Simulation summary

SCAN predicts that V₂TiZrSi₈ in C222 (remark: doubtful: it includes the strain energy of another functional's geometry) has an E_mix (ref. TiVSi₄ and ZrVSi₄, both F222) of 4.157 meV atom⁻¹.